Simulation summary

amorphous Ga-Zn oxide (Ga:Zn = 2:1), Ga atom (neighbours O at 1.82, 1.85 and 1.88 Å; nearest metal Ga at 2.91 Å; 1.63 Å from the defect) with the most spin in its sphere at an O vacancy (charge +1; the missing O was bonded to 3 Ga; nearest metals Ga at 1.6 Å, Ga at 2.1 Å, Ga at 2.2 Å, Ga at 3.1 Å and Zn at 3.3 Å) by r2SCAN (remark: not checked against measurements; a learned potential made the glass; this method's Ga and In couplings were 30 to 70% too small in two measured radicals; the isotropic part lacks core polarization; this form is never the stable one in HSE06) => a_iso for ⁶⁹Ga 2179 MHz, gallium-69 principal hyperfine value of least magnitude 2101 MHz, principal ⁶⁹Ga HFCC (middle in magnitude) 2102 MHz, principal ⁶⁹Ga HFCC (largest in magnitude) 2333 MHz
amorphous In-Ga-Zn oxide (In:Ga:Zn = 2:1:2), Ga atom (neighbours O at 1.79, 1.85 and 1.96 Å; nearest metal Zn at 2.88 Å; 1.83 Å from the defect) with the most spin in its sphere at an O vacancy with one H 3.8 Å away (charge 0; as H on metal; the missing O was bonded to 2 In and 1 Zn; the metals nearest to the vacant site are Zn at 1.6 Å, Ga at 1.8 Å, Zn at 2.2 Å, Zn at 3.1 Å and In at 3.1 Å) by HSE06 on r2SCAN geometries (remark: not checked against measurements; a learned potential made the glass; this method's Ga and In couplings were 30 to 70% too small in two measured radicals; the isotropic part lacks core polarization; this form is never the stable one in HSE06) => a_iso for ⁶⁹Ga 1545 MHz, gallium-69 principal hyperfine value of least magnitude 1477 MHz, principal ⁶⁹Ga HFCC (middle in magnitude) 1484 MHz, principal ⁶⁹Ga HFCC (largest in magnitude) 1674 MHz
amorphous gallium-zinc oxide (5:1 Ga:Zn), Ga atom (neighbours O at 1.89, 1.91 and 1.91 Å; nearest metal Zn at 2.97 Å; 2.06 Å from the defect) with the most spin in its sphere at an O vacancy holding one H (charge 0; as H on metal; the missing O was bonded to 3 Ga; nearest metals Ga at 2.0 Å, Ga at 2.0 Å, Ga at 2.1 Å, Ga at 3.2 Å and Ga at 3.4 Å) by HSE06 on r2SCAN geometries (remark: not checked against measurements; a learned potential made the glass; it may ionize in a larger cell; this method's Ga and In couplings were 30 to 70% too small in two measured radicals; the isotropic part lacks core polarization; this form is never the stable one in HSE06) => a_iso for ⁶⁹Ga 4414 MHz, gallium-69 principal hyperfine value of least magnitude 4348 MHz, principal ⁶⁹Ga HFCC (middle in magnitude) 4350 MHz, principal ⁶⁹Ga HFCC (largest in magnitude) 4544 MHz